Q: What does r2SCAN give for Va(Cu)⁰ in tetragonal Li₂CuVS₄ (I-42m, No. 121) (Cu-rich)?
A: The formation energy is 1.4 eV.

Task: estimate the r²SCAN+rVV10 result for v(Zn)⁰ in trigonal Bi₆Zn₂Te₄Se₂S₅ (P-3m1, No. 164) (Zn-rich).
Answer: formation energy 3.0 eV

Q: What does r2SCAN give for v(Fe)⁰ in tetragonal FeRh₃Al₄ (P4/mmm, No. 123) (Fe-rich)?
A: The formation energy is 0.7 eV.

Task: estimate the r2SCAN result for v(Ni)⁰ in trigonal Ni₂Ga₃ (P3m1, No. 156) (Ni-rich).
Answer: formation energy 0.1 eV

Q: What does r2SCAN give for v(O)⁰ in monoclinic SnAs₂O₇ (C2, No. 5) (O-rich)?
A: The formation energy is 2.4 eV.

Task: estimate the r2SCAN result for v(Zn)⁰ in orthorhombic Y₃Au₄Zn₂ (Amm2, No. 38) (Zn-rich).
Answer: formation energy 1.4 eV

Task: estimate the r²SCAN+rVV10 result for a neutral N vacancy in CaBiN (Pbcm) (N-rich).
Answer: formation energy 0.8 eV

Q: What does r2SCAN give for v(O)⁰ in cubic NaTlCu₁₂Al₁₆Th₂O₄₈ (Fm-3, No. 202) (O-rich)?
A: The formation energy is 2.5 eV.

Q: What does r2SCAN give for v(N)⁰ in monoclinic MnHf₂₉N₄₀ (Cm, No. 8) (N-rich)?
A: The formation energy is 1.6 eV.

Task: estimate the r²SCAN+U result for a neutral Mn vacancy in Mg35Mn4GeO40 (Cm) (Mn-rich).
Answer: formation energy 0.1 eV

Q: What does r2SCAN give for v(O)⁰ in triclinic Na₃H₅Se₄O₁₆ (P-1, No. 2) (O-rich)?
A: The formation energy is 0.5 eV.

Q: What does r2SCAN give for v(Ba)⁰ in hexagonal Ba₂Ag₂GeAs (P-6m2, No. 187) (Ba-rich)?
A: The formation energy is 4.0 eV.

Q: What does r2SCAN give for v(W)⁰ in cubic BeWO₄ (beryllium tungstate) (F-43m, No. 216) (W-rich)?
A: The formation energy is 13.9 eV.

Q: What does r²SCAN+rVV10 give for v(Te)⁰ in orthorhombic Ba₉Bi₂Te₆ (Cmcm, No. 63) (Te-rich)?
A: The formation energy is 4.5 eV.

Task: estimate the r2SCAN result for a neutral Ti vacancy in TiNi2Rh (P4/mmm) (Ti-rich).
Answer: formation energy 4.2 eV

Q: What does r2SCAN give for v(O)⁰ in monoclinic Sr₂ScSbO₆ (P2₁/c, No. 14) (O-rich)?
A: The formation energy is 4.6 eV.